{"compound": "orthorhombic Cu3ZnAl2", "space_group": "Cmmm", "method": "DFT (PBEsol)", "volume [Å^3/atom]": 12.7}
{"compound": "tetragonal Ni3Pt4Cu", "space_group": "P4/mmm", "method": "HSE06 hybrid DFT", "magnetic moment [Bohr magnetons per atom]": 0.59}
{"compound": "monoclinic Ga2Al4N3P3", "space_group": "Cm", "system": "(100) biaxial strain, ε = -1%", "method": "r2SCAN meta-GGA", "volume [Å^3/atom]": 14.8}
{"compound": "NbMoTi6", "space_group": "P4/mmm", "method": "r2SCAN meta-GGA", "crystallographic density D_x [g/cm^3]": 5.844, "⟨d_NN⟩ [Å]": 2.719, "lattice parameter a [Å]": 3.846, "lattice constant c [Å]": 9.147, "average distance from the Ti site to its 12 nearest neighbors [Å]": 2.898}
{"compound": "monoclinic BaBiPS4", "space_group": "C2/m", "method": "r2SCAN meta-GGA", "volume [Å^3/atom]": 26.3}
{"compound": "tetragonal TaZnIn2", "space_group": "P4/mmm", "method": "optB88-vdW", "near-Fermi-level density of states (DOS, window half-width ≈ 0.2 eV) [states/eV per atom]": 0.653, "average Fermi velocity [10⁵ m/s]": 4.923}
{"compound": "rhombohedral COS", "space_group": "R3m", "method": "SevenNet-l3i5+D3(BJ) (machine-learned potential)", "C44 [GPa]": 2.01, "ν (Hill average)": 0.073}
{"compound": "BaLaPd2P2", "space_group": "P-3m1", "system": "-1.2% biaxial strain in the (0001) plane", "method": "r2SCAN meta-GGA", "calculated VBM–CBM gap [eV]": 0.00}
{"compound": "tetragonal Sc2IrRuCo4C2", "space_group": "I4/mmm", "method": "DFT (PBEsol)", "magnetic moment [Bohr magnetons per atom]": 0.09}
{"compound": "cubic NaAgF3", "space_group": "Pm-3m", "method": "r2SCAN+rVV10", "remark": "doubtful: it includes the strain energy of another functional's geometry", "formation enthalpy [eV per atom]": -1.88}
{"compound": "LiNO3", "space_group": "R-3c", "system": "+1% uniaxial strain along [1-100]", "method": "HSE06@PBE", "calculated min. direct gap [eV]": 5.578}
{"compound": "trigonal PoAsBr", "space_group": "P3m1", "method": "PET-MAD-S 1.6+D3(BJ) (machine-learned potential)", "volume [Å^3/atom]": 29.2}
{"compound": "rhombohedral HfTi2Al2N5", "space_group": "R-3m", "method": "HSE06 hybrid DFT", "near-Fermi-level density of states (DOS, window half-width ≈ 0.2 eV) [states/eV per atom]": 0.192}
{"compound": "monoclinic C6H8Br2N2Ni", "space_group": "P2/c", "method": "r2SCAN+rVV10", "average electron effective mass [m_e]": 2.03}
{"compound": "rhombohedral Al4Zr3C6", "space_group": "R-3m", "method": "BLYP", "remark": "doubtful: it includes the strain energy of another functional's geometry", "formation enthalpy [eV per atom]": -0.67}
{"compound": "trigonal FeCu3C6N6", "space_group": "P-31m", "method": "MACE-MPA-0 (machine-learned potential)", "formation enthalpy [eV per atom]": 0.23}
{"compound": "IrSi", "space_group": "P21/c", "system": "+2.4% biaxial strain in the (001) plane, other dimensions held", "method": "DFT (PBEsol)", "near-Fermi-level density of states (DOS, window half-width ≈ 0.2 eV) [states/eV per atom]": 0.100, "E_strained − E_unstrained [meV per atom]": 27.26, "direction-averaged in-plane stress σ_ip (positive for tension) [GPa]": 12.47}
{"compound": "monoclinic TiPt2S2Se4", "space_group": "Cm", "method": "HSE06+D3", "calculated VBM–CBM gap [eV]": 1.05}
{"compound": "tetragonal Pb2Lu2O5", "space_group": "P4/mmm", "system": "with the lattice vectors of Ba2Lu2O5", "method": "HSE06 hybrid DFT", "C44 [GPa]": 22.13}
{"compound": "orthorhombic MnFe5Pd2", "space_group": "Pmmm", "system": "(001) biaxial strain, ε = +2%", "method": "r2SCAN meta-GGA", "magnetic moment [Bohr magnetons per atom]": 2.42}
{"compound": "rhombohedral HfTa2WC3", "space_group": "R3m", "method": "PET-OMat-S (machine-learned potential)", "C44 [GPa]": 113.4, "ν (Hill average)": 0.269, "longitudinal sound speed in the polycrystalline material [km s⁻¹]": 5.602, "speed of sound (shear waves, polycrystal) [km s⁻¹]": 3.150, "θ_D^el [K]": 449.4}
{"compound": "rhombohedral Cs3K2AuBi2", "space_group": "R-3m", "system": "applied [0001]–[11-20] shear of +5.4%", "method": "TM", "calculated min. direct gap [eV]": 0.898}
{"compound": "Ag4SrCS", "space_group": "P-6m2", "method": "MACE-MPA-0 (machine-learned potential)", "formation enthalpy [eV per atom]": 0.47}
{"compound": "rhombohedral Mg4Pt2PdAu", "space_group": "R-3m", "method": "r2SCAN meta-GGA", "volume [Å^3/atom]": 16.0}
{"compound": "trigonal Sn5Pb4Si3", "space_group": "P3m1", "system": "P = 2 GPa", "method": "HSE06 hybrid DFT", "calculated VBM–CBM gap [eV]": 0.00}
{"compound": "monoclinic LaAg5Se4", "space_group": "C2/m", "system": "(100) biaxial strain, ε = +1.6%", "method": "HSE06 hybrid DFT", "calculated VBM–CBM gap [eV]": 0.63}
{"compound": "CdTi2Mo", "space_group": "P4/mmm", "method": "DFT-LDA", "near-Fermi-level density of states (DOS, window half-width ≈ 0.2 eV) [states/eV per atom]": 0.891, "average Fermi velocity [10⁵ m/s]": 3.182}
{"compound": "monoclinic C2N2S4", "space_group": "P21/c", "method": "rVV10", "calculated min. direct gap [eV]": 2.676}
{"compound": "tetragonal TiNiCo2", "space_group": "P4/mmm", "system": "P = 7.5 GPa", "method": "EAM (force field)", "volume [Å^3/atom]": 11.9}
{"compound": "tetragonal CsAuSe2", "space_group": "P4/mbm", "system": "P = 1 GPa", "method": "GW (G0W0@r2SCAN)", "calculated VBM–CBM gap [eV]": 2.17}
{"compound": "monoclinic PdSiSe3", "space_group": "C2/m", "method": "evGW0@r2SCAN", "calculated min. direct gap [eV]": 2.428}
{"compound": "In2Al3N3P2", "space_group": "R3m", "method": "HSE06 hybrid DFT", "remark": "doubtful: it includes the strain energy of another functional's geometry", "formation enthalpy [eV per atom]": -0.42}